Simulation summary

At the PBEsol on HSE06 geometries level, Cu on Ge's site in diamond-cubic Ge (Fd-3m) (at the measured lattice, charge -2, spin 1/2, about Cs symmetry, nucleus: Ge with 4 Ge at 2.45 to 2.47 Å, 5.95 Å from the atom with the most spin, mean of 2 alike) (remark: probably depends on the cell's size; sensitive to the k-mesh) shows a net spin within the atom's Voronoi cell of 0.033 electrons.

According to rev-vdW-DF2, an ordered monolayer of the phosphonic acid C6H2F5O3P (R-PO(OH)2 → RPO3H* + ½ H2, R = pentafluorophenyl) on bare Pt(111) (3.75 molecules per nm², 2 per cell) (remark: this kind of calculation missed its lab check; includes a rearrangement of the surface) has a monolayer height, measured from the uncoated surface's highest atom to the molecules' highest atom with H omitted of 8.8 angstrom.

According to HSE06 on r²SCAN geometries, an O atom (neighbours In at 2.10 Å (which has 4 O), Zn at 2.13 Å (5 O), In at 2.27 Å (6 O), In at 2.29 Å (4 O); 3.31 Å from the defect) at an O vacancy with one H 3.5 Å away (charge 0; as H on metal; the missing O was bonded to 2 In, 1 Ga and 1 Zn; the metals nearest to the vacant site are Zn at 1.9 Å, In at 1.9 Å, Zn at 2.7 Å, In at 2.7 Å and In at 3.5 Å) in non-crystalline In–Ga–Zn oxide with [In]:[Ga]:[Zn] = 4:1:1 (remark: a learned potential made the glass; it may ionize in a larger cell; this form is never the stable one in HSE06) has a s-like net spin within the atom's PAW radius of 0.008 electrons and an atomic p spin population (PAW sphere) of 0.049 electrons.

At the LAK ΔSCF on r²SCAN geometries level, a Ta atom (bonded to 6 N at 1.85 to 2.66 Å; bonded to the added N; 0.3 Å outside the electrode's outer plane) at N on O's site (2.1 Å into the amorphous HfO2 from the electrode's outer plane) in a stack of sandwich of non-crystalline HfO$_{2}$ between TaN(001) slabs (oxygen content raised by 4.8 atoms per nm²) (remark: atoms' shifts narrowly missed their lab check; one small model of the interface; the stack has a lower, rebuilt form; includes a wider rearrangement of the stack) shows a Ta 4f core-level shift relative to the free TaF$_{5}$ molecule (solid BE from E$_{F}$, molecular BE from E$_{vac}$) of -11.34 eV and a ΔE$_{B}$(Ta 4f) relative to the electrode-interior average without the defect of 0.44 eV.

At the r²SCAN level, N on As's site with added H near the interface of Al2O3 on As-terminated In0.5Ga0.5As(001) (3.8 Å below the upper Al$_{2}$O$_{3}$/As-terminated In$_{0.5}$Ga$_{0.5}$As(001) interface (interface 1), in the In$_{0.5}$Ga$_{0.5}$As) (remark: one site in one model; this method missed its lab check) shows a N-H bond length, charge state +1 of 1.025 angstrom, a nitrogen–hydrogen harmonic stretching wavenumber, charge state +1 of 3376 cm^-1, a N-H stretching-mode wavenumber including anharmonicity, charge state +1 of 3216 cm^-1, a harmonic N–²H stretching frequency, charge state +1 of 2466 cm^-1 and an anharmonic N-D stretching frequency, charge state +1 of 2381 cm^-1.

At the PBEsol ΔSCF on r²SCAN+rVV10 geometries level, an O atom (in C6H15O3Si; bonded to C and Si, and to Hf of the surface) of reacted Si(OEt)4 (split into C6H15O3Si (on Hf and O) and C2H5O (on Hf)) on fluorinated m-HfO$_{2}$(001) with 7.6 bridging F/nm² (adsorbed at a surface density of 0.95 × 10¹⁴ per cm²) (remark: its lab check passed, but had no case like this; one of several forms of this termination; the surface is metastable, as it has a lower form; other products may be lower) shows an O 1s BE (vs. E$_{vac}$ of the adsorbate-free surface, one-point calibration to experiment) of 538.64 eV and an O 1s CLS relative to the substrate component of 2.13 eV.

According to r²SCAN+rVV10, the reaction O-AlMeCl* + N2H4 → O-AlCl(NHNH2)* + CH4 (co-reactant's ligand exchange; following O-H* + AlMe2Cl → O-AlMeCl* + CH4; the grafted Al is bonded to one O and one OH of the surface) on α-cristobalite SiO2(101) with 4.9 single silanols per nm² (1.63 nm² cell) has an energy of the slab's highest occupied state with respect to vacuum after reaction and desorption of any gaseous byproduct of -6.27 eV, a slab LUMO energy relative to vacuum after the reaction step (any gaseous product removed) of -1.80 eV and a change in outward dipole moment per cell from the pre-reaction to the post-reaction surface (any gaseous product removed) of 0.14 e Å.

According to PBEsol, the Ruddlesden-Popper phase Sr$_{5}$Ti$_{4}$O$_{13}$ with 1 Sn substituted for Ti in a cell of 2 formula units (unstressed, P1 symmetry, parent RP cell axes ordered a ≤ b) (remark: the same calculation in r2SCAN+rVV10 missed its lab check; functionals disagree on whether it's polar; the cell is polar, so this may be a frozen ferroelectric's response) has a soft-mode frequency along the a axis of 25 cm^-1, a soft phonon frequency for polarization along b of 31 cm^-1, a frequency of the soft mode polarized along c of 123 cm^-1, a relative weight of the soft mode in the phonon part of the permittivity (E ∥ a) of 0.12, a relative contribution of the soft mode to the lattice dielectric constant along b of 0.27 and a fraction of the c-axis ionic permittivity due to the soft mode of 0.10.

According to ωB97M-V/SMD//B3LYP-D4, the aqueous cleavage of the Si-As bond of SiH2(OH)-AsH2 (a cluster model of arsenic-doped silicon) by OH⁻ with N(CH3)4⁺ (3 further explicit waters, etchant at 1 mol/L, its parts already together, associative path) (remark: this method missed its lab check) has a Δ‡G at 25 °C (greatest increase from the reactants or any preceding local minimum) of 59.8 kJ/mol and a log10 of the per-bond transition state theory rate in s⁻¹ at 25 °C with 1 M preformed etchant complex of 2.3.

According to r²SCAN, Mo substituting for Sc at the Σ5 (310)[001] symmetric tilt grain boundary in L12 Al$_{3}$Sc (GB solute coverage = 1.89 atoms nm⁻²) has a shortest Mo–Al interatomic distance of 2.70 angstrom and a normal expansion relative to the clean grain boundary of -0.11 angstrom.

According to r²SCAN molecular dynamics, one impact of a neutral 25 eV Xe atom on F-modified Si(100) (13.5 F nm⁻² added to the bare p(2×2) buckled-dimer reconstruction) (0° off-normal, 0 K slab, initial line of flight 0.72 Å from F (1.0 Å above z = 0) and 1.81 Å from Si (0.2 Å below), depth z positive into the slab from the outermost host atom) (remark: the total energy wasn't well conserved; one trajectory, not a mean) has a projectile kinetic energy at 1.3 fs of 25.01 eV, a projectile kinetic energy at 11.6 fs of 24.92 eV, a projectile kinetic energy at 22.4 fs of 24.00 eV, a projectile kinetic energy at 33.6 fs of 19.55 eV, a projectile kinetic energy at 38.6 fs of 16.60 eV and a projectile kinetic energy at 47.7 fs of 12.21 eV.

At the rev-vdW-DF2 level, ring opening of adsorbed cyclo[CCHCHCHCHCH] to CHCHCHCHCCH* on Cu(111) (remark: not checked against measurements) shows a reaction energy with each species adsorbed separately of 1.66 eV.

At the r²SCAN level, an O atom (bonded to 2 In, 1 Ga and 1 Zn; 2.99 Å from the defect) at an O vacancy holding one H (charge +1; as H on metal; the missing O was bonded to 1 Ga and 2 Zn; nearest metals Ga at 1.8 Å, Zn at 1.9 Å, Zn at 2.1 Å, Zn at 2.9 Å and Ga at 3.3 Å) in amorphous In-Ga-Zn oxide (In:Ga:Zn = 2:1:3) (remark: not checked against measurements; a learned potential made the glass; without the cell's charged background, about 0.2 eV higher per unit of positive charge; with the core hole its sign may differ) shows an initial-state contribution to the O 1s binding energy shift from the average over O atoms in the defect-free film of 0.44 eV and an initial-state contribution to the O 1s binding energy shift, referenced to the same atom with no defect present of 0.03 eV.

According to HSE06 on r²SCAN geometries, Al on Zn's site at the threading mixed (a+c) dislocation in ZnO (P63mc) (Burgers vector 1/3⟨11-23⟩, line along [0001], glide plane (1-100), lowest core structure found, one defect per 10.4 Å of line) (remark: the same calculation in r2SCAN missed its lab check in Si; the core shifts or is rebuilt, so it depends on the defects' spacing; may not be converged with the cell's size) has a binding energy to the dislocation in charge state +1 (positive = attractive) of 0.49 eV.

At the r²SCAN level, Ir (fcc) sigma-3 (112)[1$\bar{1}$0] symmetric tilt grain boundary containing Mg (areal solute density 1/0.72 nm⁻²) (remark: not checked against measurements) shows an E$_{seg}$^FS (substitutional site in bulk Ir → most stable site on either fracture surface, negative = bound) of -1.32 eV.

At the r²SCAN with semicore states level, an In atom (bonded to 4 O at 2.08 to 2.13 Å) in amorphous form of In$_{2}$O$_{3}$ (pristine, quenched model 7) (remark: such values missed their lab check, which had only other elements; a learned potential made the glass) shows a QCC C_Q for In-115 of 337 MHz.